First-principles data

## Pb3As4 (P-43m)
PET-OMAD-S (machine-learned potential) results
elastic constant C11: 62.43 GPa
elastic constant C12: 41.72 GPa
elastic constant C44: -94.42 GPa